{"compound": "Fm-3m Co2FeAl(100) on Pnma CaZrO3(010), fit 2", "method": "r2SCAN+rVV10 with HSE06 band edges", "remark": "this method failed a lab check: a barrier's change between two metals on one substrate", "n-type Schottky barrier height [eV]": 2.06, "p-type Schottky barrier height [eV]": 3.57}